First-principles data

hybrid DFT (HSE06) run on Ta-Co compound Ta2Co (space group I4/mcm), +2% (110) biaxial strain finished: calculated band gap = 0.0 eV; vs lab value: unstrained Ta2Co (C16, I4/mcm): band gap = 0 eV (a metal, no gap)
DFT (r2SCAN) run on Mg-Sc-Ag compound MgScAg2 (space group Fm-3m) finished: calculated band gap = 0.0 eV
HISS run on RbH2SeI (space group Pmma) finished: calculated band gap = 4.9 eV
hybrid DFT (HSE06) run on RbKAu4P2 (space group I-4) finished: calculated band gap = 1.2 eV